According to DFT (r2SCAN), Ta3Sc2Ge4(101) surface in Pnma has a workfunction of 3.95 eV.
According to DFT (LDA), the (001) surface of ZrMoN in P4/nmm has a workfunction of 3.11 eV.
At the DFT (r2SCAN) level, the (01-15) surface of Nb4Au in R-3m shows a workfunction of 4.33 eV.
At the r²SCAN+rVV10 level, GaNi2Y(201) surface in Pnma (treated as non-magnetic) shows a workfunction of 3.78 eV.
At the DFT (r2SCAN) level, the (017) surface of HfTa2B4 in Immm shows a workfunction of 4.20 eV.
According to DFT (r2SCAN), Hf5ScN4(401) surface in C2/m has a workfunction of 3.49 eV.
According to DFT (r2SCAN), C11b PdZr2(001) surface has a workfunction of 4.28 eV.
According to r²SCAN+rVV10, the (111) surface of Sc4ZrO in C2/c has a workfunction of 3.48 eV.
According to DFT (r2SCAN), L10 IrMn(101) surface in P4/mmm has a workfunction of 4.90 eV.
According to DFT (r2SCAN), Cu2Hf(103) surface in I4/mmm has a workfunction of 4.24 eV.
At the r²SCAN+rVV10 level, Nb4PdCo2Te12(40-3) surface in C2/m (treated as non-magnetic) shows a workfunction of 4.97 eV.
Experiment gives UB4 (P4/mbm) a work function of 3.4 eV (extrapolated to 0 K from linear high-temperature dependence). At the r²SCAN+rVV10 level, UB4(211) surface in P4/mbm shows a workfunction of 4.20 eV.